When CdGa₅ in P-6m2, No. 187 is calculated with LDA, the average volume per atom is 18 Å^3/atom.
When MoWB₈ in C2/m, No. 12 (+1.2% strain applied along the [001] axis) is calculated with PBEsol, the DOS near E_F (about ±0.2 eV) is 0.098 states/eV per atom, the strain energy E_s is 2.378 meV per atom and the longitudinal stress in uniaxial tension (+) or compression (−) is 7.548 GPa.
We ran AM05 on CuPt-ordered Ga2PAs in R3m (+2% biaxial strain in the (0001) plane) and found that its strain energy E_s is 9.206 meV per atom and its ⟨σ_∥⟩ (tension positive) is 3.151 GPa.
When PdNi₂Sn in Fm-3m, No. 225 is calculated with LDA (remark: doubtful: it includes the strain energy of another functional's geometry), the formation enthalpy is -0.2 eV/atom.